Calculated properties

compound  space group  case  theory  remark  result
a shorted capacitor of wurtzite AlN (0001) between O-ended IrO2(100) electrodes  -  8 cation planes thick, rutile IrO2 strained to fit the film, single domain, planes counted from the interface that the polarization points away from  r2SCAN+rVV10  not checked against measurements; an electrode reconstructed; an interface reacted  mean net Bader charge on the cations of cation layer 1 2.42 e; mean net Bader charge on the cations of cation layer 2 2.40 e; mean net Bader charge on the cations of cation layer 3 2.40 e; mean net Bader charge on the cations of cation layer 4 2.40 e; mean net Bader charge on the cations of cation layer 5 2.40 e; mean net Bader charge on the cations of cation layer 6 2.40 e
SiOCH, modeled as methylated amorphous SiO2 with 2.8 Si-CH3 and 1.4 OH per nm²  -  bis(ethylcyclopentadienyl)ruthenium adsorbed on a full inhibitor layer of (diethylamino)trimethylsilane (bound by SiMe3(NEt2) + H* → SiC3H9* + C4H11N; 0.7 per nm²), 1.45 nm² supercell  r2SCAN+rVV10  not checked against measurements; one patch of a glass that a learned potential made; the slab may have a lower form  non-dissociative adsorption energy (negative if bound) -0.76 eV
bare Ru(0001) slab  -  N atom (in NH; bonded to H, and to 3 Ru of the surface) of the adsorbed product of the step NH2* → NH* + H* (earlier: NH2 is adsorbed alone), adsorbate coverage of 0.99 per nm²  r2SCAN ΔSCF on r2SCAN+rVV10 geometries  the product may have lower forms  binding energy of the N 1s photoemission line (zero at the Fermi level, calibrated using one measured line) 397.60 eV
a-In–Ga–Zn–O with cation ratio In:Ga:Zn = 1:1:2  -  O atom (bonded to 1 In, 1 Ga and 1 Zn; 3.05 Å from the defect) at an O vacancy (charge 0; the missing O was bonded to 2 Ga and 1 Zn; nearest metals Ga at 1.6 Å, Ga at 1.6 Å, Zn at 2.4 Å, Zn at 3.2 Å and Zn at 3.6 Å)  LAK on r2SCAN geometries  such values missed their lab check; a learned potential made the glass  ¹⁷O NMR quadrupolar coupling parameter C_Q 4.97 MHz
otherwise clean Ge(001)-2×1, strained by −3.0% in its plane  -  reaction H* + H* → H2(g) (recombinative desorption) at neighbouring atoms of two dimers in one row (Ge-H and Ge-H), 2.41 nm² cell  r2SCAN+rVV10  -  d(H–H) at the TS (bond formed) 0.86 Å; TS bond length of the shorter of the two Ge–H bonds that are cleaved 2.06 Å; TS bond length of the longer of the two Ge–H bonds that are cleaved 2.06 Å; lower bound on ν‡ (imaginary mode, absolute value) 118 cm^-1
Si–Si bond scission by OH⁻ in water for the silicon model cluster SiH2(OH)–SiH2SiH3  -  extra explicit waters: 3, etchant: 1 M, mechanism: associative  ωB97M-V/SMD//B3LYP-D4  this method missed its lab check  reactant complex (RC) electronic energy relative to infinitely separated reactants -79.4 kJ mol⁻¹; electronic energy of TS1 (Si–O bond formation) relative to the isolated reactants -36.4 kJ mol⁻¹; first-intermediate (adduct) electronic energy relative to the free reactants -69.4 kJ mol⁻¹; electronic energy of TS2 (Si–Si bond cleavage) relative to separated reactants -63.3 kJ mol⁻¹; electronic energy of the second intermediate (bond cleaved, new group on the central atom) relative to the separated reactants -97.4 kJ mol⁻¹; ΔEel of the H-transfer transition state TS3 vs. separated reactants -72.8 kJ mol⁻¹
reaction Ir(EtCp)(chd)* → Ir(EtCp)* + chd* on Ir(211)  -  chd: 1,3-cyclohexadiene  harmonic transition-state theory on optB88-vdW//rev-vdW-DF2  the same calculation in rev-vdW-DF2 missed its lab check on barriers; no saddle was found on the path  decadic logarithm of the forward rate coefficient in s⁻¹ at 200 °C 6.5; decadic logarithm of the forward rate coefficient in s⁻¹ at 300 °C 7.9; decadic logarithm of the forward rate coefficient in s⁻¹ at 400 °C 8.9; log₁₀(k_−1/s⁻¹), reverse step, per site with θ = 1 for each reacting adsorbate, T = 300 °C -5.4; reactive sticking coefficient at 300 °C (log10) 0.0
GaF3(01-12) at its fivefold site  -  reaction Ga(OCH3)2* + F* + Si(CH3)3(OCH3)(g) → Ga(OCH3)3* + SiF(CH3)3(g) at a top Ga atom (originally bonded to 5 F), 2.01 nm² cell  RPBE//r2SCAN+rVV10  not checked against measurements; a state may be metastable  ligand-uptake reaction energy 0.46 eV
oxygen vacancy with 2 incorporated hydrogen atoms near the interface of amorphous HfO2 on amorphous InGa3Zn2O8  -  depth in a-InGa3Zn2O8 = 2.5 Å, relative to interface 1  HISS  one site in one model; not checked against measurements  energy released on binding 2 free H atoms at constant charge +1 4.95 eV; energy released on binding 2 free H atoms at constant charge 0 4.27 eV
[VO2(H2O)4]⁺ cation in water  -  distorted octahedral coordination, spin singlet  ωB97M-V/SMD//B3LYP-D4 with no outer waters  -  HOMO energy -10.838 eV; orbital energy of the possibly diffuse LUMO -0.343 eV; Gibbs energy of solvation in a continuum solvent -408.0 kJ mol⁻¹; molecular dipole moment referenced to the center of mass 14.75 D
single Ga atom on freestanding pristine monolayer SnS2 in the 1T phase  -  -  RPBE on r2SCAN+rVV10 geometries  the same calculation in r2SCAN+rVV10 missed its lab check  depth of the deepest binding site below the free-atom energy (positive if bound) 2.42 eV; saddle-point energy for permeation relative to the free atom 1.11 eV
a-In–Ga–Zn–O with cation ratio In:Ga:Zn = 1:3:2  -  O atom (bonded to 2 Ga and 1 Zn; 3.53 Å from the defect) at interstitial H (charge +1; as a hydroxyl; nearest metals Ga at 2.4 Å, Zn at 2.5 Å, Ga at 2.9 Å, In at 3.0 Å and In at 3.0 Å)  r2SCAN meta-GGA  not checked against measurements; a learned potential made the glass; without the cell's charged background, about 0.2 eV higher per unit of positive charge; with the core hole its sign may differ  initial-state O 1s core-level binding energy shift relative to the O average in the defect-free film -0.19 eV; ΔEB(O 1s, initial state) with respect to the same site in the defect-free cell 0.11 eV
Al3Zr (zirconium trialuminide)  Pm-3m, no. 221  single Zr self-diffusion hop by the vacancy mechanism, hop length 4.09 Å, hop vector (1, 0, 0) in units of the lattice vectors a, b, c  LAK + a wind-force scattering model  the same calculation in r2SCAN missed its lab check; may depend on the cell's size; another atom leaves its site on the way; its sign is often wrong in transition metals  electron-wind parameter K = ρZ_wind for I ∥ jump vector, counted negative when the wind drives the atom along the electron flow -424 μΩ-cm
F substituting for one Si atom 2.1 Å beneath the Ru/Si-terminated (110) surface of CsCl-type RuSi  -  -  rev-vdW-DF2  -  F z-coordinate relative to the top atoms of the clean slab (positive towards vacuum) -1.77 Å; F displacement from the ideal lattice site 0.34 Å; nearest-neighbor F–Ru distance 2.10 Å; F Bader charge -0.66 e; largest shift in a host atom's position 0.13 Å
ZrO2  P42/nmc  interstitial Cr, with the pure elements as reservoirs  HSE06 hybrid DFT  a lower state may be missing; a hybrid suits this metal reservoir poorly; not checked against measurements  defect formation energy at the valence band maximum (q = 0) 4.53 eV
4H-carborundum  -  Vac_Si-B_Si complex, both defect sites at hexagonal (h) Si positions, net magnetization 1 μB in charge state 0 and 0 μB in charge state -1  r2SCAN + one-dimensional multiphonon theory with HSE06 coupling  the same atoms are lower as another defect; may be a broken-symmetry spin state; the spin is unsure; from an extrapolated curve; other routes probably dominate; near or past the s-wave limit, so it only shows fast capture; such values missed their lab check badly, and real capture can be far faster  direct NMP hole capture cross section, 300 K, charge state -1 4e-14 cm²
gas-phase reaction HfCp2Cl2 + HF → HfCpFCl2 + CpH  -  -  ωB97M(2)//PBE0-D3(BJ)  not checked against measurements  ΔH_rxn at 298 K -16.1 kJ mol⁻¹
clean (001) surface of C54-TiSi2  -  reaction [C5H7O2]* + Hf(NMe2)4 → NMe2* + [C5H7O2]Hf(NMe2)3* (Hf(NMe2)4 = tetrakis(dimethylamido)hafnium) at a full inhibitor layer of acetylacetone (enol) (bound by Hacac → C5H7O2* + H*; 2.6 per nm²), 1.57 nm² supercell  rev-vdW-DF2//r2SCAN+rVV10  not checked against measurements; from a constrained structure, not a true saddle; the slab has a lower form  ETS relative to the separated reactants 1.54 eV; Ea from the adsorbed state 2.04 eV
gaseous Al(iPr-amd)Cl2  -  10 Pa in 100 Pa of N2, iPr-amd: N,N'-diisopropylacetamidinate  unimolecular rate theory on ωB97M-V//PBE0-D3(BJ)  this method missed its lab check on main-group rates  lg(k_upper / s⁻¹) at 100 °C, one-step unimolecular decomposition, sum over channels -22.5; lg(k_upper / s⁻¹) at 200 °C, one-step unimolecular decomposition, sum over channels -14.1; lg(k_upper / s⁻¹) at 300 °C, one-step unimolecular decomposition, sum over channels -8.1; lg(k_upper / s⁻¹) at 400 °C, one-step unimolecular decomposition, sum over channels -3.9; T at which k_uni,max = 0.01 s⁻¹ (upper bound, all one-step unimolecular decomposition channels) 455 °C
bare β-Si3N4 (0001) surface  -  surface Si atom (bonded to 3 N, and to N of the adsorbate; 0.2 Å below the adsorbate-free surface's top heavy atom) beside intact adsorbed HNMe2, adsorbate coverage of 0.67 per nm²  r2SCAN ΔSCF on r2SCAN+rVV10 geometries  its lab check passed, but had no case like this; the surface is metastable, as it has a lower form  Si 2p3/2 BE (vs. E_vac of the adsorbate-free surface, one-point calibration to experiment) 106.87 eV; Si 2p3/2 relative binding energy (substrate line set to zero) 0.06 eV; initial-state contribution to the Si 2p3/2 core-level shift relative to the substrate peak 0.01 eV; ΔBE_final(Si 2p3/2) vs. substrate peak 0.05 eV
rupture of the Si–O linkage of Si(OSiH3)F2-OSiH3 (a molecular model of SiO2) in water on attack by HO2⁻ (whose O–O linkage stays intact)  -  extra explicit waters: 3, etchant: 1 M, mechanism: associative  PBE0-D3(BJ)/SMD//B3LYP-D4  this method missed its lab check; no saddle was found, so a constrained structure stands in for it  Gibbs free energy change at 25 °C from the separated reactants to transition state 1 (Si-O bond-forming step) 33.3 kJ mol⁻¹
monoclinic hafnium(IV) oxide  -  N_O-Ca_Hf complex, charge 0, at a 3-fold site of O, C1 symmetry, atom: the defect's N, with 1 O, 2 Hf and 1 Ca as neighbours  r2SCAN meta-GGA  -  Einstein frequency along the stiffest axis (all other atoms fixed) 753 cm^-1; ν̃_E (intermediate-stiffness axis, all other atoms fixed) 472 cm^-1; Einstein-oscillator wavenumber ν̃_E for one atom vibrating along its axis of smallest force constant in an otherwise rigid lattice 386 cm^-1
HfF4 (100)  -  reaction Hf(HCOO)2* + 2 F* → Hf vacancy + HfF2(HCOO)2(g) at a top Hf atom (originally bonded to 6 F), 1.52 nm² surface cell  RPBE//r2SCAN+rVV10  not checked against measurements  energy required for desorption of the etch product 0.92 eV
gas-phase reaction Mo(cyclo[CH2CHCHCHCHCHCH])(CO)2 + HOSiH2OSiH2OH → MoH(cyclo[CH2CHCHCHCHCHCH])(OSiH2OSiH2OH)(CO)2  -  second reactant: a molecular model of a pair of neighbouring silanols; surface modeled: silica  PBE0-D3(BJ)//ωB97X-D3(BJ)  not checked against measurements; a proton relay through the neighboring OH wasn't searched, and can be far lower  activation enthalpy at 298 K relative to the separated reactants on the singlet surface -17.8 kJ mol⁻¹
gas-phase DI channel e⁻ + GeF2I2 → 2e⁻ + GeFI2⁺ + F  -  -  r2SCAN-D4//ωB97X-D3(BJ)  not checked against measurements  thermochemical reaction threshold ΔE(0 K) 13.01 eV
aqueous In(OH)2(H2O)-PH2 + HCl reaction (In–P cleavage, InP cluster model)  -  microsolvated by 3 additional H2O, c(preassociated etchant) = 1 mol/L, entering ligand first adds to the metal center  ωB97M-V/SMD//B3LYP-D4  this method missed its lab check; includes the metal's uptake of water; the metal may hold too few waters  Eel(product complex) − Eel(separated reactants) -96.2 kJ mol⁻¹
reaction TaO(OH)(g) + e⁻ → TaO(g) + OH⁻(g)  -  -  CCSD(T)//ωB97X-D3(BJ)  not checked against measurements  thermochemical reaction threshold ΔE(0 K) 3.20 eV
amorphous Ga2O3  -  Ga atom (bonded to 5 O; 3.50 Å from the defect) at an O vacancy holding two H (charge +2; as one H on metal and a hydroxyl; the missing O was bonded to 3 Ga; nearest metals Ga at 1.8 Å, Ga at 1.9 Å, Ga at 2.2 Å, Ga at 2.8 Å and Ga at 2.9 Å)  r2SCAN meta-GGA  not checked against measurements; a learned potential made the glass; without the cell's charged background, about 0.2 eV higher per unit of positive charge; with the core hole its sign may differ  initial-state Ga 1s core-level binding energy shift relative to the Ga average in the defect-free film -0.03 eV; ΔEB(Ga 1s, initial state) with respect to the same site in the defect-free cell 0.05 eV
HF2⁻-induced splitting of Si(OH)2F-OSiH3 (SiO2 model cluster) at its Si–O bond under aqueous conditions  -  extra explicit waters: 3, etchant: 1 M, mechanism: associative  ωB97M-V/SMD//B3LYP-D4  this method missed its lab check  reactant complex (RC) electronic energy relative to infinitely separated reactants -53.5 kJ mol⁻¹; electronic energy of TS1 (Si–F bond formation) relative to the isolated reactants -46.1 kJ mol⁻¹; electronic energy of the adduct intermediate relative to the separated reactants -70.7 kJ mol⁻¹; electronic energy of the second transition state (Si–O bond breaking with hydrogen transfer) with respect to the isolated reactants -39.0 kJ mol⁻¹; Eel(product complex) − Eel(separated reactants) -58.8 kJ mol⁻¹
the gas-phase dissociative ionization e⁻ + HfHF2 → HfHF + F⁺ + 2 e⁻  -  -  PBE0-D3(BJ)//ωB97X-D3(BJ)  not checked against measurements  thermochemical reaction threshold ΔE(0 K) 24.40 eV
dissociative ionization of gaseous BaI by electron impact to form Ba⁺ + I + 2 e⁻  -  -  CCSD(T)//ωB97X-D3(BJ)  not checked against measurements; the neutral has a lower form  thermochemical reaction threshold ΔE(0 K) 8.28 eV
wurtzite aluminium nitride  -  Co_Al, energetically preferred configuration in each charge state  HSE06 hybrid DFT  not checked against measurements  minimum principal component of the elastic dipole tensor for q = 0 (positive = expansive) 2.0 eV; intermediate principal elastic dipole component, charge 0 (sign convention: positive = expansive) 2.1 eV; largest eigenvalue of the defect force-dipole tensor at charge 0 (positive when the defect expands the lattice) 3.3 eV